DFT results

According to LDA, K$_{2}$LiRhF$_{6}$ [Fm$\bar{3}$m, No. 225] has a conduction-band effective mass of 2.86 m_e. According to HSEsol, Mg2CdZnTe4 [Cm] has a conduction-band effective mass of 0.16 m_e. According to PBEsol, Cs$_{3}$K$_{3}$Te$_{2}$SSe$_{3}$ [R3, No. 146] has a conduction-band effective mass of 0.37 m_e. At the r2SCAN+D3(BJ) level, La$_{2}$AgP$_{2}$O [C2/m, No. 12] shows a conduction-band effective mass of 0.34 m_e. According to r2SCAN, CuCdHgAlS4 [I-4] has a conduction-band effective mass of 0.16 m_e. According to PBEsol, Hf$_{2}$SnGeO$_{8}$ [I$\bar{4}$m2, No. 119] has a conduction-band effective mass of 0.41 m_e. According to HISS, Ba2PbF6 [Immm] has a conduction-band effective mass of 0.92 m_e. According to r2SCAN, K$_{2}$SBr$_{3}$Cl$_{3}$ [Fmm2, No. 42] has a conduction-band effective mass of 0.43 m_e. At the HISS level, a sheet of In$_{2}$Ga$_{4}$Te$_{5}$Se [Cm, No. 8] (layer number N = 1) shows a conduction-band effective mass of 0.25 m_e. At the HSE06 level, CaMgV$_{4}$O$_{10}$ [Amm2, No. 38] shows a conduction-band effective mass of 2.68 m_e. According to r2SCAN-L, H$_{2}$MgHgO$_{2}$F$_{2}$ [Pm, No. 6] has a conduction-band effective mass of 0.46 m_e. At the r2SCAN+D3(BJ) level, MgPbBr$_{4}$ [P2/m, No. 10] (remark: doubtful) shows a conduction-band effective mass of 0.59 m_e. At the r2SCAN+D3(BJ) level, Mg$_{2}$NiBr$_{6}$ [C2/m, No. 12] (remark: doubtful) shows a conduction-band effective mass of 1.89 m_e. At the HISS level, InTaO$_{3}$ [C2/m, No. 12] shows a conduction-band effective mass of 0.60 m_e. At the HISS level, a sheet of Mo$_{3}$S$_{2}$Se$_{3}$Te [Cm, No. 8] (layer number N = 1) shows a conduction-band effective mass of 0.43 m_e. According to SCAN, cadmium metaniobate (CdNb$_{2}$O$_{6}$) [Amm2, No. 38] has a conduction-band effective mass of 1.20 m_e.